Computed values

| Crystal | Space group | System | Theory | Remark | Result |
|---|---|---|---|---|---|
| hexagonal gallium nitride | - | point defect Fe_Ga | DD-RSH-CAM | less sure for a partly filled d or f shell; a charge may not be stable; this method missed its lab check | (+/0) defect level above the top of the valence band 0.08 eV; (+/0) defect level below the bottom of the conduction band 3.55 eV |
| wurtzite AlN | P63mc | interstitial Pt | DD-RSH-CAM | a lower state may be missing; not converged with the cell's size; spin-orbit coupling matters here, and is left out; less sure for a partly filled d or f shell; this method missed its lab check | (0/2-) defect level above the top of the valence band 5.89 eV; (0/2-) defect level below the bottom of the conduction band 0.51 eV |
| zinc-blende aluminum arsenide | F4̄3m | point defect Fᵢ | DFT-HSE06 | a lower state may be missing; this method missed its lab check | (+/-) defect level above the top of the valence band 0.45 eV; (+/-) defect level below the bottom of the conduction band 1.64 eV |
| Ti_i (within the layer) in free-standing single-layer InSe | - | - | DFT-HSE06 | such values missed their lab check | (2+/+) defect level above the top of the valence band 0.35 eV; (2+/+) defect level below the bottom of the conduction band 1.92 eV; position of the +2/+1 defect transition level relative to E_vac -6.08 eV |
| Ge substituting for S in free-standing monolayer 2H-WS₂ | - | - | r²SCAN+rVV10 with spin–orbit coupling | such values missed their lab check | (+/0) defect level above the top of the valence band -0.28 eV; (+/0) defect level below the bottom of the conduction band 2.00 eV; position of the +1/0 defect transition level relative to E_vac -6.01 eV; (0/-) defect level above the top of the valence band 0.92 eV; (0/-) defect level below the bottom of the conduction band 0.79 eV; position of the 0/-1 defect transition level relative to E_vac -4.80 eV |
| Pt on W's site in free-standing monolayer 2H-WSe2 | - | - | DFT-HSE06 | such values missed their lab check | (+/0) defect level above the top of the valence band 0.33 eV; (+/0) defect level below the bottom of the conduction band 1.75 eV; position of the +1/0 defect transition level relative to E_vac -5.14 eV; (0/-) defect level above the top of the valence band 1.37 eV; (0/-) defect level below the bottom of the conduction band 0.71 eV; position of the 0/-1 defect transition level relative to E_vac -4.11 eV |
| Te substitutional at the S site of freestanding single-layer 1T-HfS₂ | - | - | DFT-HSE06 | one charge is never the lowest in HSE06 (negative U); such values missed their lab check | (2+/+) defect level above the top of the valence band 0.19 eV; (2+/+) defect level below the bottom of the conduction band 1.99 eV; position of the +2/+1 defect transition level relative to E_vac -6.86 eV |
| rhombohedral molybdenum disulfide | - | point defect Nb_Mo | HSE06 + a hydrogenic model with r²SCAN's band mass | less sure for a partly filled d or f shell; this method missed its lab check | (0/-) defect level above the top of the valence band 0.08 eV; (0/-) defect level below the bottom of the conduction band 1.25 eV |